Calculated properties

hydroxylated α-cristobalite SiO2(101) (single silanols, 4.9 OH/nm²), band of the O-H stretch of weakly hydrogen-bonded OH bonded to Si (the 3rd highest in wavenumber of 3 such; one mode per cell) at the reacting site after the step Hf-O-H* + ZrCl4 → Hf-O-ZrCl3* + HCl (earlier: HfCl4 binds at O-H and loses Cl as HCl, then H2O replaces the grafted group's Cl with OH, releasing HCl (three times)), A_cell = 1.6 nm² by rev-vdW-DF2 (remark: not checked against measurements; the product may have lower forms) => IR intensity per cell with the field normal to the surface 190 km/mol